DFT results

| Crystal | Symmetry | Functional | Shear modulus [GPa] | Young's modulus [GPa] |
|---|---|---|---|---|
| chalcopyrite ZnGeSb2 | I-42d | r²SCAN+D4 | 32 | 81 |
| orthorhombic B₄Fe₂Rh₃Sr₂ | No. 69 | r²SCAN | 82 | 206 |
| brucite-type H₂MnO₂ | - | r²SCAN+U | 30 | 75 |
| CuGa2 | Fm-3m | r²SCAN | 35 | 93.2 |